Computed values

Formula, System, Theory, Remark, m_spin(coated FM slab) − m_spin(uncoated FM slab) [μB per molecule]
(111) face of bare nickel, "ordered monolayer of the phosphonic acid C11H25O3P (R-PO(OH)2 → RPO3H* + ½ H2, R = undecyl), packing density 4.81 molecules/nm², 1 per supercell", optB88-vdW on rev-vdW-DF2 geometries, not checked against measurements; uncertain by about 0.2 μB, 0.2
(0001) face of bare cobalt, "ordered monolayer of the carboxylic acid C13H10O2 (R-COOH → RCOO* + ½ H2, R = biphenyl-4-yl), packing density 3.17 molecules/nm², 1 per supercell", BEEF-vdW on rev-vdW-DF2 geometries, not checked against measurements; uncertain by about 0.2 μB, 0.0